Computed values

GGA-PBEsol run on Cs2LiCrBr6 (space group P-3m1), (11-20) facet, slab thickness = 11.2 Å finished: ionization energy = 5.56 eV
GGA-PBEsol run on Eu2MgZnAl6 (space group C222) finished: K0 = 60 GPa
r²SCAN run on LaAgSeTe (space group P2_1/c) finished: lattice constant a = 6.860 Å, b = 8.029 Å, lattice parameter c = 7.912 Å
r²SCAN run on HfInN2 (space group P4/nmm) finished: volume = 12.2 Å3/atom